Q: What does GGA-PBEsol give for a (001)-oriented surface of orthorhombic Ca-Ir-In compound CaIrIn₄ in #51 (thickness t = 14.9 Å) (remark: doubtful)?
A: The DOS within ~0.2 eV of EF is 0.500 states/eV per atom.

Task: estimate the rMS-RPBEl result for Cu substituting for Ti in tetragonal Ti-Rh compound Ti₂Rh in #139 (1 in every 18 substituted) (remark: doubtful: it includes the strain energy of another functional's geometry).
Answer: substitution energy E_sub 1.50 eV